First-principles data

[harmonic transition-state theory on optB88-vdW//rev-vdW-DF2] loss of one H atom from adsorbed SiH₃ to the Ni/Si-terminated NiSi(111) surface, leaving SiH₂* and H* (remark: the same calculation in rev-vdW-DF2 missed its lab check on barriers): log10 of the forward rate constant in s⁻¹ at 200 °C = 7.0, log10 of the forward rate constant in s⁻¹ at 300 °C = 7.9, log10 of the forward rate constant in s⁻¹ at 400 °C = 8.6, log₁₀(k_−1/s⁻¹), reverse step, per site with θ = 1 for each reacting adsorbate, T = 300 °C = 5.3
[r2SCAN+rVV10] bare α-quartz SiO2(0001), closed by siloxane bridges, band of the Si-N stretch of N bonded to two C and two Si (mixed with the N-C stretch of CH2 bonded to C and N; one mode per cell) at the reacting site after the step Hf(NEtMe)4 → Hf(NEtMe)3* + NEtMe*, supercell cross-section 1.4 nm² (remark: the product may have lower forms): mean bond distance of the stretching bonds = 1.840 Å, Cartesian harmonic force constant k coupling the two atoms along their bond = 9.5 eV/Å²
[LAK on r2SCAN geometries] amorphous In-Zn oxide (In:Zn = 1:2), Zn atom (bonded to 5 O; 3.86 Å from the defect) at an O vacancy holding one H (charge -1; as H on metal; the missing O was bonded to 1 In and 3 Zn; nearest metals In at 1.9 Å, Zn at 1.9 Å, Zn at 2.3 Å, Zn at 2.4 Å and Zn at 3.6 Å) (remark: such values missed their lab check; a learned potential made the glass; it may ionize in a larger cell; metals trap two of the electrons, and in HSE06 such forms are almost never as stable as charge +1; the sign means little, as η is near 1): ⁶⁷Zn quadrupole coupling constant (C_Q) = -14.5 MHz
[RPBE//rev-vdW-DF2] reaction Al(dmap)(CH3)2* → Al(CH3)2* + dmap* on Al-terminated θ-CuAl2(001), dmap: 1-dimethylamino-2-propoxide (remark: this method puts whole depositions too far uphill): reaction energy at infinite separation of the adsorbed species = 0.27 eV
[r2SCAN+rVV10] Ga-substituted Al₀.₈₃Sc₀.₁₇N in the layered hexagonal phase, kept flat, with Ga at 16.7% cation-site occupancy, no applied stress, one SQS realization with cell contents Al₃₂Sc₈Ga₈N₄₈: Al effective coordination number = 4.5, mean bond length at Al sites = 1.960 Å, Ga effective coordination number = 4.5, mean bond length at Ga sites = 1.995 Å, Sc effective coordination number = 4.9, mean bond length at Sc sites = 2.097 Å
[DFT-HSE06] monoclinic hafnium oxide (P2₁/c), Cr-on-Hf substitution, charge +1, spin 1/2, about C1 symmetry, nucleus: Cr with 6 O at 1.64 to 2.22 Å, part of the defect and with the most spin (remark: transition-metal guests' couplings missed their lab check; the orbital term is left out, and may be large): ⁵³Cr isotropic hyperfine parameter a = 27.4 MHz, ⁵³Cr dipolar hyperfine coupling A_dip (A∥ = A_iso + 2A_dip) = 27.2 MHz
[DFT-r2SCAN] Zn/O co-substituted wurtzite Al₀.₆₇Sc₀.₃₃N (8.33% of cation sites Zn, 8.33% of anion sites O), no applied stress, one SQS realization with cell contents Al₂₈Sc₁₆Zn₄N₄₄O₄ (remark: the same calculation in HSE06 missed its lab check): theoretical bandgap energy (counting any defect levels) = 3.30 eV
[PBEsol + Boltzmann transport with electron-phonon scattering] LiPdIn₂ (Fm3̄m) (remark: the same calculation in r2SCAN missed its lab check): phonon-limited electrical resistivity at 295 K = 9.85 μΩ·cm, carrier mean free path of the electrons at 295 K, as the ρλ product over the electron-phonon resistivity = 12.2 nm
[DFT-r2SCAN] an O vacancy holding one H in amorphous In-Ga-Zn oxide (In:Ga:Zn = 1:1:2), charge 0, with H bonded to Ga at 1.79 Å, In at 1.92 Å, and 2.75 Å from the nearest O (remark: a learned potential made the glass): Bader net charge on hydrogen = -0.38 e
[DFT-PBEsol] polar orthorhombic (Pca2_1) Hf₀.₅Zr₀.₅O₂, La on 3.12% of cation sites, Gd on 3.12% of cation sites, compensating O vacancies on 1.56% of O sites, no applied stress, one SQS realization with cell contents Hf₁₅Zr₁₅LaGdO₆₃ (remark: not checked against measurements): a-axis lattice constant = 5.262 Å, lattice parameter b = 5.053 Å, lattice constant c = 5.092 Å
[ωB97X-D3(BJ)] gaseous ScCl3(OMe2)⁻, doublet, anion of: trichloro(dimethyl ether)scandium: Hirshfeld spin population on the dimethyl ether ligand = 0.06
[ωB97M-V//r2SCAN+rVV10] amorphous Al2O3 with 7.2 OH per nm², reaction O-H* + Hf(NMe2)4 → O-Hf(NMe2)3* + HNMe2 (Hf(NMe2)4 = tetrakis(dimethylamido)hafnium) at a full inhibitor layer of aniline (bound by aniline + OH* → C6H6N* + H2O; 4.5 per nm²), less one molecule per cell,, 1.11 nm² cell (remark: not checked against measurements; from a constrained structure, not a true saddle; one patch of a glass that a learned potential made; the slab has a lower form): transition-state energy referenced to the reactants at infinite separation = 3.13 eV, Ea from the adsorbed state = 3.97 eV
[r2SCAN+rVV10] Pb-doped polar orthorhombic ZrO₂ (Pca2₁) with Pb on 3.12% of cation sites and charge-compensating vacancies on 1.56% of O sites, no applied stress, one SQS realization with cell contents Zr₃₁PbO₆₃: Bader charge of Pb (average) = 1.36 e, Bader charge of Zr (average) = 2.69 e, Bader charge of O (average) = -1.34 e
[DFT-r2SCAN] amorphous indium gallium zinc oxide with an atomic ratio of In:Ga:Zn = 3:1:2, O atom (bonded to 2 In and 2 Zn; 3.16 Å from the defect) at an O vacancy (charge 0; the missing O was bonded to 3 In and 1 Zn; nearest metals Zn at 1.5 Å, In at 2.0 Å, In at 2.4 Å, In at 2.7 Å and In at 3.4 Å) (remark: not checked against measurements; a learned potential made the glass; includes a lasting rearrangement of the glass; with the core hole its sign may differ): O 1s BE shift (initial state only) vs. mean O BE of the defect-free film = -0.30 eV, initial-state ΔBE(O 1s) vs. the same atom without the defect = -0.09 eV
[PBE0-D3(BJ)] gas-phase reaction AsH2(OEt) → AsH2 + OEt: r(As-O), leaving ligand, reactant geometry = 1.783 Å, Σ(Wiberg-Mayer bond orders) to the leaving ligand = 0.84, relaxed force constant of the breaking bond = 357 N/m, atoms-in-molecules (AIM) charge on the leaving ligand in the reactant = -0.59 e, electronic bond dissociation energy without fragment relaxation = 291 kJ mol⁻¹
[scalar-relativistic ωB97M-V] pair of neutral Nb and Cd atoms in vacuum, lowest state identified, spin-unrestricted SCF (remark: unlike r2SCAN's): N↑ − N↓ at 0.3 Å separation = 3, N↑ − N↓ at 0.8 Å separation = 3
[r2SCAN-D4//ωB97X-D3(BJ)] gaseous NbBr3, name: niobium tribromide (remark: not checked against measurements): ionization energy without geometry relaxation = 7.74 eV, adiabatic ionization energy (AIE) = 7.61 eV, electron affinity at the fixed neutral geometry = 1.92 eV, adiabatic EA = 2.19 eV, vertical detachment energy of the anion = 2.41 eV
[r2SCAN+rVV10//rev-vdW-DF2] surface reaction BCl₂_ads → BCl_ads + Cl_ads on single-crystal Cu(111) (remark: not checked against measurements): reaction energy at infinite separation of the adsorbed species = -0.62 eV
[HSE06 on r2SCAN geometries] amorphous In-Ga mixed oxide with a molar In-to-Ga ratio of 1:1, In atom (neighbours O at 2.04, 2.12, 2.16, 2.21 and 2.23 Å; nearest metal Ga at 2.97 Å; 4.86 Å from the defect) at an O vacancy (charge +1; the missing O was bonded to 2 In and 1 Ga; nearest metals Ga at 1.7 Å, In at 1.9 Å, In at 2.7 Å, Ga at 3.1 Å and Ga at 3.2 Å) (remark: a learned potential made the glass; this form is never the stable one in HSE06): s-channel spin population in the atom's projector augmented-wave sphere = 0.002 electrons, p-projected spin density integrated over the atomic PAW sphere = 0.002 electrons, on-site d spin population (PAW sphere) = 0.001 electrons
[RPBE//r2SCAN+rVV10] Br/Si(001)-(2×1), Br-covered everywhere but the reaction site, reaction Ge2H6(g) → GeH3* + GeH3* (dissociative adsorption) at the two atoms of one dimer (bare Si and bare Si), periodic surface cell, 2.36 nm² (remark: r2SCAN+rVV10 missed its lab check on barriers; a lower path may exist): activation barrier from the adsorbed state = 1.08 eV, apparent barrier referenced to separated reactants = 1.18 eV, backward reaction barrier = 2.34 eV, overall energy barrier (largest rise from any state to a later one) = 1.18 eV
[TASK] Sn substituting for In, with H added, near the a-HfO₂/a-In₃GaZn₂O₈ interface, d_int = 1.5 Å (in a-In₃GaZn₂O₈, from interface #1) (remark: one site in one model; one charge is only metastable; the same calculation in HSE06 missed its lab check): thermodynamic transition level ε(+2/+1) relative to the valence band maximum of amorphous In₃GaZn₂O₈ = 2.31 eV
[r2SCAN+rVV10] zinc-blende-type GaN alloyed with In at a cation fraction of 41.7%, no applied stress, one SQS realization with cell contents Ga₂₈In₂₀N₄₈ (remark: not checked against measurements): a-axis lattice constant = 4.692 Å
[ωB97M-V without VV10//ωB97X-D3(BJ)] gaseous Al(EtCp)Me, name: (ethylcyclopentadienyl)(methyl)aluminium (remark: not checked against measurements): isotropic static electronic polarizability = 19.7 Å³
[DFT-HSE06] near-interfacial C DB (three back bonds to Si) with added H in a stack of SiO₂ on {0001}-oriented 4H-SiC, 1.0 Å inside 4H-SiC from interface 2, SiO₂/4H-SiC on the (0001̄) C face (remark: one site in one model; a lower structure may be missing; this method missed its lab check): binding energy of H relative to a free H atom (positive if bound), charge state 0 before and after binding = 4.45 eV, hydrogen binding energy referenced to the isolated atom (εF = E_VBM of 4H-SiC, positive if favorable) = 4.45 eV, H binding energy Eb (free-atom reference, positive if bound, EF at 4H-SiC midgap) = 4.45 eV, H removal energy referenced to the free atom at EF = Ev + Eg of 4H-SiC (positive if bound) = 3.08 eV
[transition-state theory on PBEsol with r2SCAN+rVV10's prefactor] single Al adatom on the Al_0.75Zn_0.25 surface alloy on Al(111) (alloyed in the top layer only) (remark: not checked against measurements; the added element's arrangement is assumed; only a scale, as the barrier is under 3 kT): Γ_hop per path in the easiest direction at 400 °C = 2.9e+11 s⁻¹
[r2SCAN-D4//ωB97X-D3(BJ)] dissociative electron ionisation of an isolated HfFCl molecule into HfF⁺, atomic chlorine and 2 outgoing electrons (remark: not checked against measurements): thermodynamic energy threshold E_thr at 0 K = 12.22 eV
[PW6B95-D3(BJ)//ωB97X-D3(BJ)] MoF₆ + SiHCl₃ → Mo(SiCl₃)F₅ + HF (silylation, gas phase) (remark: not checked against measurements): enthalpy change of the reaction at 298 K = 77.6 kJ mol⁻¹
[ωB97M-V/SMD//B3LYP-D4 with 12 explicit outer waters plus a DLPNO-CCSD(T) correction found without them] NH₂OH binding to [Sc(H₂O)₇]³⁺ in water (giving [Sc(NH₂OH)(H₂O)₆]³⁺ + H₂O), ligand, in any protonation state: hydroxylamine (remark: the same calculation in ωB97M-V/SMD missed its lab check; the method's mean absolute error on like measurements is 2.3 log units; a structure keeps a stray imaginary mode): log₁₀ K_bind (25 °C) = 5.3
[DFT-r2SCAN] diamond-cubic germanium, H-O pair (Hᵢ–Oᵢ), at the measured lattice, charge +1, C2 symmetry, local vibrational mode: the highest of 5, mainly a stretch of O-H: harmonic vibrational frequency = 3498 cm-1, harmonic wavenumber for a supercell of 64 lattice sites with single-k-point sampling = 3483 cm-1, ω_harm (defect H → D) = 2547 cm-1, harmonic wavenumber after ¹⁶O → ¹⁸O isotopic substitution of the defect's oxygen = 3487 cm-1
[optB88-vdW//rev-vdW-DF2] breakdown of CNH already adsorbed on Al-terminated RuAl(100) into NH* and adsorbed C (remark: not checked against measurements): reaction energy at infinite separation of the adsorbed species = 0.20 eV
[r2SCAN-D4//PBE0-D3(BJ)] the gas-phase reaction GaH2(NiPr2) → GaH3 + iPrN=CMe2 (remark: not checked against measurements; the saddle lies below the separated products): ΔH‡ (298 K), one step = 114.9 kJ mol⁻¹
[DFT-r2SCAN] ruthenium monosilicide (Pm3̄m), F-on-Ru substitution (remark: not checked against measurements): formation energy above that of the most favorable F site, at the Ru-rich extreme where the formation energy of a native defect falls to zero = 0.64 eV, formation energy above that of the most favorable F site, at the Si-rich extreme where the formation energy of a native defect falls to zero = 0.00 eV, ΔEf relative to the most stable F site (midpoint chemical potentials) = 0.00 eV